With PBE, we obtain for ordered Sr0.5Ca0.5ReBi2 in P4mm, tetragonal a mass per unit volume of 10.21 g cm⁻³, a mean nearest-neighbour distance of 3.014 Å, a unit-cell parameter a of 4.437 Å and an average nearest-neighbor distance at the 4-coordinate Re site of 2.803 Å.